First-principles data

HISS predicts that a Ge dopant on an Al site (Ge_Al) in AlCr4B6 (space group Cmmm) (1 in every 4 substituted) has a D(E) averaged from about 0.4 eV below to about 0.4 eV above E_F of 0.224 states/eV per atom.
BLYP gives an As dopant on a Ge site (As_Ge) (site 1 of 7) in Ge7Si6C3 (space group R3m) (dopant: As, 14.3%) a D(E) averaged from about 0.4 eV below to about 0.4 eV above E_F of 0.168 states/eV per atom.